Computed values

formula  symmetry  system  method  remark  result
SmAgUO5  P21/c, No. 14  -  r2SCAN meta-GGA  -  average volume per atom 15 A^3/atom
Co2VO4  Pmn21, No. 31  -  r²SCAN+U  -  K_0 171 GPa
TiMoSi2  Pmc21, No. 26  -  r2SCAN meta-GGA  -  mass per unit volume 5.82 g/cm3; energy relative to the most stable decomposition products 79 meV per atom; E_coh 5.48 eV per atom; density of states at the Fermi level 0.32 per eV per atom
Cu2MgMn3O8  P4332, No. 212  -  r²SCAN+rVV10  -  K_0 179 GPa
Au2RuMoO6  P21/m, No. 11  -  r2SCAN meta-GGA  -  average volume per atom 16 A^3/atom
CrFeAs2  Pnnm  -  r2SCAN meta-GGA  the magnetic order is undecided  total magnetic moment per atom 1.4 μ_B/atom
HoCdMnScO6  P21/c, No. 14  -  r²SCAN+U  4f levels left out  computed band gap 2.8 eV
ScGa3O3  C2/m, No. 12  -  r2SCAN meta-GGA  -  average volume per atom 14 A^3/atom
Y2BiNiO6  P21/c, No. 14  -  r²SCAN+U+rVV10  -  mass per unit volume 7.08 g/cm3; energy relative to the most stable decomposition products 30 meV per atom
TiFeCoGe  F-43m, No. 216  double counting: fixed, bands: pbesol, kelvin: 600  PBEsol+DMFT at 600 K with a fixed double counting, paramagnetic  -  paramagnetic DMFT band gap 0.0 eV; m*/m_DFT from DMFT 1.96; Sommerfeld coefficient γ per formula unit from DMFT 29.0 mJ/(mol K²); largest dynamically screened local magnetic moment along a single axis in the paramagnetic phase (DMFT) 0.65 μ_B; largest DMFT instantaneous on-site magnetic moment (z component) 1.76 μ_B
Ti2CN4  P3  -  r²SCAN+rVV10  -  total magnetic moment per atom 0.0 μ_B/atom
Fe3Ti2O8  Cmc21, No. 36  -  r²SCAN+U  -  computed band gap 1.1 eV
(001) CaCoN surface  P42/mmc, No. 131  -  r2SCAN meta-GGA  -  surface energy per unit area 1.4 J/m²
Pt2O2(SeO3)  Cmcm, No. 63  -  r²SCAN+rVV10  -  enthalpy of formation -0.6 eV per atom
NiAlAsSe  P3m1, No. 156  -  r²SCAN+rVV10  -  mass per unit volume 5.55 g/cm3; energy relative to the most stable decomposition products 133 meV per atom; E_coh 4.13 eV per atom; density of states at the Fermi level 0.43 per eV per atom
Rb2TiSe2S  P-1  -  the RPA on formation and cohesion (on r²SCAN's orbitals)  from hcp Ti  ΔE_f^RPA -1.45 eV per atom
Ag2BiGeO5  P-1, No. 2  -  r²SCAN+rVV10  -  mass per unit volume 7.32 g/cm3; energy relative to the most stable decomposition products 80 meV per atom; E_coh 4.04 eV per atom
TiVS2  P-3m1, No. 164  -  r2SCAN meta-GGA  -  spin-spiral rotation angle per unit length 695 ° per nm; spin-spiral period 5 angstrom; deviation from collinearity of the nearest mutually rotated spins in the spin spiral 60 deg
Ruddlesden–Popper Sr3V2O7  I4/mmm  -  r²SCAN+U  -  K_0 144 GPa
TiTaCr  P4122  -  r2SCAN meta-GGA  -  total magnetic moment per atom 0.0 μ_B/atom
La2TiN3  Immm  -  r2SCAN meta-GGA  -  maximum on-site magnetic moment 0.21 μ_B; saturation magnetic polarisation J_s 0.00 T; E(lowest non-FM order) − E(FM) -20 meV per magnetic atom
Sr(CF4)6(PF6)2  R-3, No. 148  -  r²SCAN+rVV10  -  average volume per atom 13 A^3/atom
MgGaAt5  P-1  -  r²SCAN+rVV10  -  computed band gap 1.7 eV
NbCoPd4  Amm2, No. 38  -  r2SCAN meta-GGA  -  mass per unit volume 10.84 g/cm3; energy relative to the most stable decomposition products 89 meV per atom; E_coh 4.83 eV per atom; density of states at the Fermi level 0.40 per eV per atom